DFT results

missing Si atom close to the HfO2/Si(001) heterointerface, interface 1: upper (001) face of Si next to HfO2, distance into Si: 3.1 Å, site coordination: 4 Si
functional: HSE
remark: one site in one model; one charge is only metastable; includes a wider rearrangement of the stack; this method missed its lab check
transition level above valence band of Si (0/-1): 1.23 eV
transition level below conduction band of Si (0/-1): -0.10 eV
transition level above valence band of amorphous HfO2 (0/-1): 3.44 eV
transition level below conduction band of amorphous HfO2 (0/-1): 2.12 eV

missing Si atom close to the Si3N4/Si(001) heterointerface, 3.8 Å into the Si from interface 2, at a site bonded to 4 Si
functional: HISS
remark: one site in one model; one charge is only metastable; a nearby site is lower; a lower state of another sort isn't counted; includes a wider rearrangement of the stack; not converged with the cell's size; the same calculation in HSE06 missed its lab check
transition level above valence band of Si (+2/+1): -0.27 eV

missing O atom near the interface of a HfSiO4 film on Si(001), defect 0.4 Å deep in amorphous HfSiO4 from its interface (no. 1) with the top surface of (001)-oriented Si, at a site with bonds to 1 Hf and 1 Si
functional: HISS
remark: one site in one model; a lower structure may be missing; the same calculation in HSE06 missed its lab check
transition level above valence band of Si (+2/0): 0.13 eV

a Si dangling bond (backed by two Si and one O) near the interface of SiO2 on Si(001) under 1.5% biaxial compression, 0.8 Å into the Si from interface 2
functional: r²SCAN
remark: one site in one model; the same calculation in HSE06 failed its lab check
transition level above valence band of Si (+1/0): 0.20 eV

N_2O≡Si dangling bond near the Si(001)/Si4O5N2 interface, z = 1.9 Å into amorphous Si4O5N2, with z = 0 at interface 1
functional: r²SCAN
remark: one site in one model; one charge is only metastable; the same calculation in HSE06 missed its lab check
transition level above valence band of Si (0/-1): 1.36 eV

near-interface O vacancy with incorporated H in the Al2O3/Si(001) stack, 0.2 Å into the amorphous Al2O3 from interface 1, the upper (001) face of Si against Al2O3
functional: HSE
remark: one site in one model; its depth differs with its charge; this method missed its lab check
transition level above valence band of Si (+1/-1): 0.87 eV

interstitial H near the interfaces of the Si(001)/SiO2/Hf0.5Zr0.5O2 stack, 2.8 Å into the amorphous SiO2 from interface 3, the second interface of SiO2 with Hf0.5Zr0.5O2, bonded to 1 O at charge +1, bonded to 1 Si at charge -1
functional: r²SCAN
remark: one site in one model; includes a wider rearrangement of the stack; the same calculation in HSE06 missed its lab check
transition level above valence band of Si (+1/-1): 0.38 eV